Relaxed structures from a DFT study of atomic O adsorbed on Ru(0001) precovered with 5.9 CH3 per nm²

They can include metastable forms and reference structures, such as a clean host or a free molecule. Learned potentials proposed many of the starting structures, and made any amorphous part.

A slab (C6H18ORu64), relaxed in rev-vdW-DF2 with the first 32 atoms held:
89
Lattice="10.8425 0 0 -5.4212 9.3898 0 0 0 22.5" pbc="T T F"
Ru 0 1.565 6
Ru 2.711 1.565 6
Ru 5.421 1.565 6
Ru 8.132 1.565 6
Ru -1.355 3.912 6
Ru 1.355 3.912 6
Ru 4.066 3.912 6
Ru 6.777 3.912 6
Ru -2.711 6.26 6
Ru 0 6.26 6
Ru 2.711 6.26 6
Ru 5.421 6.26 6
Ru -4.066 8.607 6
Ru -1.355 8.607 6
Ru 1.355 8.607 6
Ru 4.066 8.607 6
Ru 1.355 0.783 8.138
Ru 4.066 0.783 8.138
Ru 6.777 0.783 8.138
Ru 9.487 0.783 8.138
Ru 0 3.13 8.138
Ru 2.711 3.13 8.138
Ru 5.421 3.13 8.138
Ru 8.132 3.13 8.138
Ru -1.355 5.477 8.138
Ru 1.355 5.477 8.138
Ru 4.066 5.477 8.138
Ru 6.777 5.477 8.138
Ru -2.711 7.825 8.138
Ru 0 7.825 8.138
Ru 2.711 7.825 8.138
Ru 5.421 7.825 8.138
Ru 5.427 1.562 10.249
Ru 4.078 8.6 10.229
Ru 8.143 1.545 10.28
Ru 0.002 1.555 10.279
Ru 2.714 1.565 10.268
Ru -1.345 3.922 10.263
Ru 1.364 3.908 10.271
Ru 4.068 3.91 10.268
Ru 6.772 3.917 10.264
Ru -0.003 6.246 10.263
Ru -2.702 6.255 10.252
Ru 2.72 6.263 10.279
Ru 5.417 6.259 10.276
Ru -4.067 8.611 10.276
Ru -1.362 8.609 10.264
Ru 1.378 8.607 10.28
Ru 4.096 0.811 12.327
Ru -0.016 3.113 12.335
Ru 2.698 3.137 12.308
Ru 5.412 3.089 12.327
Ru 8.158 3.106 12.313
Ru -1.39 5.497 12.347
Ru 1.362 5.5 12.334
Ru 6.795 5.524 12.332
Ru -2.741 7.785 12.332
Ru 0.034 7.815 12.313
Ru 1.423 0.798 12.374
Ru 6.721 0.815 12.35
Ru 9.483 0.868 12.398
Ru 4.086 5.41 12.373
Ru 2.634 7.785 12.398
Ru 5.445 7.811 12.354
O 4.101 8.587 13.56
C 5.429 1.56 14.087
C 9.454 2.373 14.082
C -2.701 6.255 14.074
C 1.316 7.059 14.082
H -0.488 2.99 14.387
H 8.555 3.006 14.369
H 1.233 5.97 14.387
H 0.319 7.52 14.369
C 1.599 0.813 14.514
H 4.541 1.04 14.52
H 6.329 1.04 14.512
H 5.435 2.589 14.52
C 4.159 5.246 14.513
H -1.784 5.726 14.462
H 7.267 5.729 14.528
H -2.683 7.276 14.527
H 9.438 1.514 14.773
H 2.053 7.502 14.773
H 2.445 0.212 14.882
H 0.668 0.376 14.908
H 1.714 1.838 14.904
H 3.331 4.63 14.901
H 5.104 4.818 14.882
H 4.067 6.27 14.909

A slab (C6H18ORu64), relaxed in rev-vdW-DF2 with the first 32 atoms held:
89
Lattice="10.8425 0 0 -5.4212 9.3898 0 0 0 22.5" pbc="T T F"
Ru 0 1.565 6
Ru 2.711 1.565 6
Ru 5.421 1.565 6
Ru 8.132 1.565 6
Ru -1.355 3.912 6
Ru 1.355 3.912 6
Ru 4.066 3.912 6
Ru 6.777 3.912 6
Ru -2.711 6.26 6
Ru 0 6.26 6
Ru 2.711 6.26 6
Ru 5.421 6.26 6
Ru -4.066 8.607 6
Ru -1.355 8.607 6
Ru 1.355 8.607 6
Ru 4.066 8.607 6
Ru 1.355 0.783 8.138
Ru 4.066 0.783 8.138
Ru 6.777 0.783 8.138
Ru 9.487 0.783 8.138
Ru 0 3.13 8.138
Ru 2.711 3.13 8.138
Ru 5.421 3.13 8.138
Ru 8.132 3.13 8.138
Ru -1.355 5.477 8.138
Ru 1.355 5.477 8.138
Ru 4.066 5.477 8.138
Ru 6.777 5.477 8.138
Ru -2.711 7.825 8.138
Ru 0 7.825 8.138
Ru 2.711 7.825 8.138
Ru 5.421 7.825 8.138
Ru -2.713 6.26 10.228
Ru 0 1.549 10.27
Ru 8.152 1.548 10.265
Ru 2.719 1.565 10.255
Ru 5.421 1.559 10.264
Ru -1.353 3.922 10.274
Ru 1.379 3.907 10.269
Ru 4.061 3.91 10.254
Ru 6.778 3.926 10.274
Ru 5.433 6.237 10.279
Ru -0.006 6.264 10.285
Ru 2.719 6.256 10.272
Ru -4.056 8.607 10.27
Ru -1.342 8.59 10.283
Ru 1.362 8.601 10.256
Ru 4.059 8.62 10.264
Ru 1.401 0.778 12.336
Ru 4.019 0.763 12.343
Ru 6.776 0.816 12.314
Ru 2.735 3.097 12.344
Ru 5.464 3.143 12.331
Ru 8.093 3.077 12.324
Ru -0.006 3.154 12.307
Ru 1.327 5.459 12.329
Ru 4.095 5.5 12.347
Ru 2.736 7.793 12.329
Ru 5.375 7.815 12.318
Ru 9.52 0.802 12.382
Ru -1.282 5.433 12.409
Ru 6.751 5.46 12.372
Ru -2.713 7.858 12.353
Ru 0.045 7.874 12.385
O -2.744 6.276 13.574
C 6.746 2.369 14.05
C 4.052 7.007 14.049
C 2.727 1.582 14.073
C 0.025 4.664 14.082
H 2.734 2.648 14.445
H 0.127 3.58 14.384
H 1.014 5.14 14.373
C 9.63 0.87 14.532
H 1.826 1.1 14.523
H 3.608 1.087 14.547
H 6.75 1.34 14.483
H 5.844 2.892 14.469
H 7.629 2.897 14.493
H 4.052 5.978 14.496
H 3.158 7.53 14.476
H 4.952 7.525 14.471
C -0.007 7.997 14.531
H -0.717 5.099 14.773
H 8.753 0.348 14.946
H 10.536 0.368 14.904
H 9.628 1.9 14.92
H -0.947 7.537 14.874
H 0.033 9.027 14.918
H 0.844 7.443 14.96

A slab (C6H18ORu64), relaxed in rev-vdW-DF2 with the first 32 atoms held:
89
Lattice="10.8425 0 0 -5.4212 9.3898 0 0 0 22.5" pbc="T T F"
Ru 0 1.565 6
Ru 2.711 1.565 6
Ru 5.421 1.565 6
Ru 8.132 1.565 6
Ru -1.355 3.912 6
Ru 1.355 3.912 6
Ru 4.066 3.912 6
Ru 6.777 3.912 6
Ru -2.711 6.26 6
Ru 0 6.26 6
Ru 2.711 6.26 6
Ru 5.421 6.26 6
Ru -4.066 8.607 6
Ru -1.355 8.607 6
Ru 1.355 8.607 6
Ru 4.066 8.607 6
Ru 1.355 0.783 8.138
Ru 4.066 0.783 8.138
Ru 6.777 0.783 8.138
Ru 9.487 0.783 8.138
Ru 0 3.13 8.138
Ru 2.711 3.13 8.138
Ru 5.421 3.13 8.138
Ru 8.132 3.13 8.138
Ru -1.355 5.477 8.138
Ru 1.355 5.477 8.138
Ru 4.066 5.477 8.138
Ru 6.777 5.477 8.138
Ru -2.711 7.825 8.138
Ru 0 7.825 8.138
Ru 2.711 7.825 8.138
Ru 5.421 7.825 8.138
Ru 4.079 3.9 10.246
Ru 4.065 8.608 10.24
Ru 0.002 1.569 10.284
Ru 2.735 1.555 10.258
Ru 5.415 1.564 10.251
Ru 8.151 1.561 10.273
Ru -1.341 3.901 10.257
Ru 1.344 3.907 10.258
Ru 6.781 3.914 10.282
Ru -2.707 6.239 10.268
Ru 0.001 6.258 10.257
Ru 2.714 6.284 10.278
Ru 5.43 6.281 10.282
Ru -4.085 8.602 10.293
Ru -1.332 8.618 10.275
Ru 1.362 8.59 10.268
Ru 1.422 0.809 12.342
Ru 6.74 0.813 12.322
Ru 5.454 3.103 12.339
Ru 8.11 3.096 12.327
Ru 2.713 3.169 12.298
Ru 4.032 5.414 12.309
Ru -1.339 5.498 12.324
Ru 1.401 5.478 12.332
Ru -2.664 7.788 12.289
Ru 4.003 0.794 12.374
Ru 9.505 0.802 12.366
Ru -0.041 3.091 12.38
Ru 6.741 5.5 12.351
Ru 0.01 7.785 12.352
Ru 2.652 7.805 12.379
Ru 5.478 7.749 12.46
O 4.014 8.633 13.58
C 2.693 4.704 14.049
C 6.748 2.338 14.052
C -1.245 6.926 14.069
H 1.765 0.758 14.332
C 2.909 0.793 14.254
H 6.662 5.748 14.345
C 6.106 6.751 14.282
H 1.783 5.239 14.442
H 6.745 1.288 14.454
C -0.28 2.838 14.512
H 5.854 2.842 14.506
H 7.645 2.843 14.492
H 2.654 3.685 14.497
H 3.567 5.218 14.513
H -1.204 5.886 14.487
H -2.124 7.409 14.533
H -0.336 7.447 14.479
H 3.182 1.705 14.806
H -0.828 1.928 14.812
H 5.174 6.59 14.844
H -4.098 7.444 14.849
H -2.197 9.313 14.846
H -0.807 3.707 14.936
H 0.723 2.782 14.963

A slab (C6H18ORu64), relaxed in rev-vdW-DF2 with the first 32 atoms held:
89
Lattice="10.8425 0 0 -5.4212 9.3898 0 0 0 22.5" pbc="T T F"
Ru 0 1.565 6
Ru 2.711 1.565 6
Ru 5.421 1.565 6
Ru 8.132 1.565 6
Ru -1.355 3.912 6
Ru 1.355 3.912 6
Ru 4.066 3.912 6
Ru 6.777 3.912 6
Ru -2.711 6.26 6
Ru 0 6.26 6
Ru 2.711 6.26 6
Ru 5.421 6.26 6
Ru -4.066 8.607 6
Ru -1.355 8.607 6
Ru 1.355 8.607 6
Ru 4.066 8.607 6
Ru 1.355 0.783 8.138
Ru 4.066 0.783 8.138
Ru 6.777 0.783 8.138
Ru 9.487 0.783 8.138
Ru 0 3.13 8.138
Ru 2.711 3.13 8.138
Ru 5.421 3.13 8.138
Ru 8.132 3.13 8.138
Ru -1.355 5.477 8.138
Ru 1.355 5.477 8.138
Ru 4.066 5.477 8.138
Ru 6.777 5.477 8.138
Ru -2.711 7.825 8.138
Ru 0 7.825 8.138
Ru 2.711 7.825 8.138
Ru 5.421 7.825 8.138
Ru 5.422 1.564 10.248
Ru 4.071 8.604 10.237
Ru 8.142 1.546 10.283
Ru 0.002 1.557 10.283
Ru 2.713 1.566 10.26
Ru -1.351 3.915 10.255
Ru 1.356 3.91 10.275
Ru 4.067 3.902 10.258
Ru 6.781 3.923 10.267
Ru -2.71 6.247 10.258
Ru 0.008 6.247 10.262
Ru 2.7 6.283 10.296
Ru 5.44 6.261 10.275
Ru -4.07 8.609 10.268
Ru -1.359 8.614 10.261
Ru 1.388 8.603 10.285
Ru 4.094 0.83 12.332
Ru 6.717 0.802 12.344
Ru -0.017 3.116 12.337
Ru 2.708 3.145 12.3
Ru 5.418 3.093 12.332
Ru 8.154 3.118 12.319
Ru 4.071 5.426 12.298
Ru -1.358 5.526 12.331
Ru -2.71 7.797 12.314
Ru -0.046 7.808 12.306
Ru 1.421 0.803 12.37
Ru 9.482 0.878 12.401
Ru 1.393 5.488 12.364
Ru 6.728 5.496 12.372
Ru 5.454 7.808 12.354
Ru 2.648 7.76 12.462
O 4.124 8.614 13.565
C -1.382 7.039 14.045
C 5.445 1.581 14.085
C 9.457 2.386 14.084
C 2.182 6.628 14.264
H -0.486 3.006 14.386
H 8.56 3.023 14.368
H 1.508 5.705 14.357
C 1.583 0.818 14.514
H 6.351 1.048 14.486
H 4.56 1.075 14.539
H 5.473 2.61 14.52
C 6.314 5.587 14.486
H -1.361 5.994 14.464
H -2.304 7.512 14.47
H -0.516 7.572 14.504
H 3.133 6.338 14.742
H 9.443 1.531 14.781
H 5.356 5.129 14.787
H 0.671 0.338 14.903
H 2.453 0.261 14.892
H 1.647 1.849 14.899
H 6.318 6.626 14.855
H 1.68 7.38 14.894
H 7.124 5.028 14.986
